First-principles data

formula, symmetry, case, method, remark, total spin magnetic moment of the cell [μB], highest spin moment of any atom [μB]
ordered Ga0.5Al0.5N, P3m1, "point defect V_N^{×} (next to 4 Ga), 32 atoms per supercell", PBE+D3(BJ), doubtful, 0.188, 0.053